Crystal & System & Functional & Remark & ¹⁷O quadrupole coupling C_Q (eQV_zz/h) [MHz] \\
\hline
non-crystalline InGaZnO4 formed by cooling at 3 kelvin per picosecond & O atom (bonded to 1 In and 3 Zn; 3.86 Å from the defect) at interstitial H (charge -1; as H on metal; nearest metals In at 1.9 Å, Zn at 1.9 Å, Zn at 2.5 Å, In at 3.2 Å and In at 3.3 Å) & LAK on r²SCAN geometries & such values missed their lab check; a learned potential made the glass; usually not the lowest form at this charge; includes a lasting rearrangement of the glass & -2.45 \\